Computed values

compound, space group, theory, average electron effective mass [m_e]
CdPbTe2 (cadmium lead telluride), R3m, HISS, 0.48
CaMgTl2Cl6 (calcium magnesium thallium chloride), R-3, HSE06 hybrid DFT, 0.58
Sn4S7Te, R3m, HSE06 hybrid DFT, 0.37
Ca2AuO2Br, R-3m, v2-sregTM, 0.58